First-principles data

## SiH2/Mo(321) adsorption system
rev-vdW-DF2 results
remark: some starts fell apart, so it may be short-lived
net Bader charge on the adsorbate: -0.52 e
work function change on adsorption (one adsorbate per 1.11 nm²): 0.10 eV
highest harmonic wavenumber of the adsorbate: 2057 cm-1

## SiCl2-adsorbed hydroxylated α-Al2O3 (0001) surface, 15.3 bridging OH groups/nm², coverage 0.73 per nm², intact
r²SCAN+rVV10 results
net Bader charge on the adsorbate: 0.07 e
vacuum level shift on adsorption: 1.15 eV

## TaCl5 adsorbed on non-crystalline SiO2 after drying, with strained, exposed Si atoms and 1.4 free OH per square nanometre, coverage 0.69 per nm², intact
r²SCAN+rVV10 results
remark: one small patch, and a learned potential made the glass; the surface is metastable, as it has a lower form; at best metastable, as a reacted form is lower in r2SCAN+rVV10; a bond of the surface opens
net Bader charge on the adsorbate: -0.20 e
vacuum level shift on adsorption: 1.57 eV

## H2O adsorbed on fluorinated anatase TiO2(001), with 4.7 terminal F per nm², coverage 0.78 per nm², intact
r²SCAN+rVV10 results
remark: the real surface's reconstruction is left out
net Bader charge on the adsorbate: 0.10 e
vacuum level shift on adsorption: -0.49 eV

## Ru(Me-amd)2(CO) adsorbed on Al-terminated RuAl(100), Me-amd: N,N'-dimethylacetamidinate
rev-vdW-DF2 results
net Bader charge on the adsorbate: -2.39 e
work function change on adsorption (one adsorbate per 1.61 nm²): -0.52 eV
highest harmonic wavenumber of the adsorbate: 3087 cm-1

## CO adsorbed on bare Ru(0001), coverage 0.99 per nm², intact
r²SCAN+rVV10 results
net Bader charge on the adsorbate: -0.25 e
work function change on adsorption: 0.19 eV

## CHCH2OH adsorbed on Ir(111)
rev-vdW-DF2 results
net Bader charge on the adsorbate: -0.15 e
work function change on adsorption (one adsorbate per 1.03 nm²): -0.86 eV
highest harmonic wavenumber of the adsorbate: 3480 cm-1

## cyclo[CCCCHCHCH] adsorbed on Si/Ti-terminated C54-TiSi2(131) (axes a < b < c)
rev-vdW-DF2 results
net Bader charge on the adsorbate: -1.98 e
work function change on adsorption (one adsorbate per 1.11 nm²): -0.13 eV
highest harmonic wavenumber of the adsorbate: 3077 cm-1

## HfCp2Me2 adsorbed on bare θ-TaN(0001), ending in Ta, coverage 1.12 per nm², intact
r²SCAN+rVV10 results
remark: partly dissociated, with a bond stretched by over 18%; the surface is metastable, as it has a lower form; at best metastable, as a reacted form is lower in r2SCAN+rVV10
net Bader charge on the adsorbate: -1.68 e
work function change on adsorption: -1.23 eV

## tBuNH2 adsorbed on bare Rh(111), coverage 1.01 per nm², intact
r²SCAN+rVV10 results
net Bader charge on the adsorbate: 0.17 e
work function change on adsorption: -1.36 eV

## cyclic surface species cyclo[C(CH2CH3)CH2CH2CHCH] on the mixed aluminum/cobalt-terminated CoAl(110) face
rev-vdW-DF2 results
net Bader charge on the adsorbate: -0.68 e
work function change on adsorption (one adsorbate per 0.91 nm²): -0.91 eV
highest harmonic wavenumber of the adsorbate: 3028 cm-1

## Mo(C6H6)2 on the 2×1 reconstructed Si(100) surface terminated by one H per dimer atom, coverage 0.85 per nm², intact
r²SCAN+rVV10 results
remark: the gap nearly closes, so it's sensitive to the cell and method
net Bader charge on the adsorbate: 0.08 e
vacuum level shift on adsorption: -0.52 eV

## dicobalt hexacarbonyl tert-butylacetylene adsorbed on chlorinated monoclinic HfO2(-111), with 2.3 terminal Cl and 6.9 bridging Cl per nm², coverage 0.76 per nm², intact
r²SCAN+rVV10 results
net Bader charge on the adsorbate: -0.02 e
vacuum level shift on adsorption: 0.18 eV

## surface species SiI2OCH(CH2N(CH3)2)(CH3) on mixed-terminated (Ni/Si) NiSi(111)
rev-vdW-DF2 results
net Bader charge on the adsorbate: -0.19 e
work function change on adsorption (one adsorbate per 1.54 nm²): -0.81 eV
highest harmonic wavenumber of the adsorbate: 3034 cm-1

## atomic H adsorbed on Si-terminated hexagonal MoSi2(10-11)
rev-vdW-DF2 results
net Bader charge on the adsorbate: -0.57 e
work function change on adsorption (one adsorbate per 1.07 nm²): -0.12 eV
highest harmonic wavenumber of the adsorbate: 1433 cm-1

## BH/Cu(111) adsorption system
rev-vdW-DF2 results
net Bader charge on the adsorbate: -0.03 e
work function change on adsorption (one adsorbate per 0.9 nm²): 0.07 eV
highest harmonic wavenumber of the adsorbate: 2567 cm-1